Computed values

crystal & case & method & remark & result \\
\hline
the gas-phase reaction YCl2(NMe2) → YCl2 + NMe2 & - & ωB97M(2)//PBE0-D3(BJ) & not checked against measurements & DH_298 (bond dissociation enthalpy) 365.6 kJ/mol \\
Mo(110) with half a monolayer of O adsorbed at three-fold hollows in a (2×1) pattern & C atom (in C8H8O2Ru; bonded to O and Ru, and to 3 Mo of the surface) of reacted tricarbonyl(1,3-cyclohexadiene)ruthenium (split into C8H8O2Ru (on Mo and O) and CO (on Mo)), coverage 0.89 per nm² & PBEsol ΔSCF on r2SCAN+rVV10 geometries & its lab check passed, but had no case like this; other products may be lower & Fermi-referenced C 1s XPS binding energy calibrated to a single measured peak 285.46 eV \\
amorphous Ga-Zn oxide (Ga:Zn = 1:5) & Zn atom (bonded to 4 O; 3.61 Å from the defect) at interstitial H (charge -1; as H on metal; nearest metals Zn at 1.6 Å, Zn at 1.8 Å, Zn at 1.9 Å, Zn at 3.3 Å and Zn at 3.4 Å) & r2SCAN & not checked against measurements; a learned potential made the glass; usually not the lowest form at this charge; without the cell's charged background, about 0.2 eV higher per unit of positive charge; with the core hole its sign may differ & Zn 1s binding energy shift without final-state effects, relative to the Zn average in the defect-free film 0.17 eV; initial-state Zn 1s core-level shift (CLS) from the same atom's binding energy in the pristine structure -0.06 eV \\
N on O's site in amorphous In-Ga-Zn oxide (In:Ga:Zn = 1:2:1) & at an O site originally bonded to Ga at 1.84 Å, Ga at 1.87 Å, Zn at 2.33 Å & HISS & a learned potential made the glass; not checked against measurements, and a related check on crystals missed; one site in one model & E$_{CBM}$ - E(+1/−1) 1.27 eV; E(+1/−1) - E$_{VBM}$ 2.47 eV \\
SiO$_2$(101) (α-cristobalite, 4.9 single silanols/nm²) & band of the torsion of OH bonded to Si (one mode per cell) at the reacting site before the step O-HfCl3* + NH3 → O-HfCl2(NH2)* + HCl (earlier: HfCl4 binds at O-H and loses Cl as HCl), 1.6 nm² cell & rev-vdW-DF2 & not checked against measurements & I$_{IR}$ per cell (E ⊥ surface) 2.9 km/mol \\
Te + Tl system (two neutral atoms in free space) & lowest electronic state found, head-on collision, by centre-of-mass energy & scalar-relativistic r2SCAN & not checked against measurements & distance of closest approach at 300 eV 1.043 Å; distance of closest approach at 1000 eV 0.781 Å; distance of closest approach at 3000 eV 0.574 Å \\
gas-phase reaction HN(CH3)2 + Si(NH2)4 → NH3 + Si(NH2)3(N(CH3)2) & second reactant: a molecular model of an amino group; surface modeled: silicon nitride & CCSD(T)//ωB97X-D3(BJ) & not checked against measurements & ΔH$_{rxn}$ at 298 K 0.7 kJ/mol \\
orthorhombic Ni$_3$Ta & r2SCAN structure, axes a < c < b & LAK & - & a-axis ρ₀λ figure of merit in the constant-mean-free-path approximation 12.3 ×10⁻¹⁶ Ω m²; product of bulk resistivity and electron mean free path for current along b, with constant mean free path 10.3 ×10⁻¹⁶ Ω m²; c-axis ρ₀λ figure of merit in the constant-mean-free-path approximation 25.9 ×10⁻¹⁶ Ω m²; resistivity-mean free path product ρλ in the constant-λ approximation (from the orientationally averaged conductivity) 13.8 ×10⁻¹⁶ Ω m² \\
TiN (100), bare & MoCl5 adsorbed on a full inhibitor layer of CF3COOH (bound by CF3COOH → C2O2F3* + ½ H2; 5.6 per nm²), less one molecule per cell,, 1.78 nm² cell & transition-state theory on optB88-vdW//r2SCAN+rVV10 & not checked against measurements; with estimated vibrations & log10 of the rate constant for non-dissociative desorption in s⁻¹ at 250 °C 12.2 \\
gas-phase dissociation tBuCl → CH3CClCH3 + CH3 & parent molecule: tert-butyl chloride & r2SCAN-D4//ωB97X-D3(BJ) & not checked against measurements & bond strength (BDE, 0 K) 3.25 eV \\
Ag + Te system (two neutral atoms in free space) & lowest electronic state found, positive if the Te end is positive & scalar-relativistic r2SCAN & - & electric dipole moment μ(r = 0.35 Å) -0.43 D; electric dipole moment μ(r = 0.4 Å) -0.61 D; electric dipole moment μ(r = 0.45 Å) -2.96 D; electric dipole moment μ(r = 0.5 Å) -3.21 D; electric dipole moment μ(r = 0.6 Å) 1.23 D; electric dipole moment μ(r = 0.7 Å) 1.05 D \\
gas-phase reaction Sn(CH2Ph)Cl3 → SnCl3 + CH2Ph & - & ωB97M(2)//PBE0-D3(BJ) & - & DH_298 (bond dissociation enthalpy) 244.2 kJ/mol \\